Simulation summary

- monoclinic Nb2VC2 (001) (space group C2/m), 16.5 Å slab: PBEsol density of states within about 0.2 eV of the Fermi energy 0.600 states/eV per atom